Simulation summary

Calculations on a two-dimensional structure of trigonal SbTeCl in P3m1, trigonal (2L) with PBEsol+D3(BJ) (remark: doubtful) yield a CBM depth below vacuum of 5.92 eV.
Calculations on the (11-20) surface of ZrAuIn in P63/mmc (4.8 Å film) with DFT-HSE06 (remark: doubtful: it includes the strain energy of another functional's geometry) yield a specific surface energy of 1.31 J m-2.
Calculations on a neutral Sc vacancy (13-fold site) in Sc6PtSn2 in P31m (27-atom cell) with DFT-PBEsol yield a DOS near E_F (about ±0.4 eV) of 1.209 states/eV per atom.
Calculations on a (101)-oriented surface of tetragonal Hf4IrAs in P4/mcc, tetragonal (4.2 Å slab) with DFT (LDA) yield a work function of 4.08 eV.
With TM, we obtain for a (11-20)-cut slab of BaAuGe (film thickness ~9 Å, plane indexed on the ordered lattice, Sr replacing the outermost Ba atoms) a work function of 3.53 eV.
Calculations on La3AlS6 in R3 with DFT-r2SCAN yield a m_e* of 1.02 m_e.
With DFT-PBEsol, we obtain for Pd3Au2In2Sn in R3m a wavenumber of the lowest-lying optical phonon at the Brillouin zone centre (negative if imaginary) of 39.56 cm⁻¹.
Calculations on Y substituting for Pb in alpha-PbO in P4/nmm (1 in 16) with optB88-vdW (remark: doubtful: the moment doesn't fit the electron count, so bands are partly filled on this k-mesh) yield a net spin magnetic moment per cell of 0.851 μB and a largest atomic spin magnetic moment of 0.152 μB.
With DFT-HSE06, we obtain for Rh substituting for Ni in NiSi2 in Fm-3m (1 in 8) a DOS near E_F (about ±0.4 eV) of 0.209 states/eV per atom.
Calculations on rhombohedral Sc2AsO in R-3m, rhombohedral with SevenNet-0 (machine-learned potential) (remark: doubtful: it relaxed to a cell whose proportions differ from the given one's by over 8%) yield a C44 of 51.85 GPa and a Voigt-Reuss-Hill Poisson ratio ν_VRH of 0.362.
Calculations on TiB in Pnma with DFT-PBEsol yield a DOS near E_F (about ±0.4 eV) of 0.542 states/eV per atom.
With DFT-PBEsol, we obtain for tetragonal Ti5In4Ga in P4/mmm, tetragonal an atomic volume of 17.7 Å³ per atom.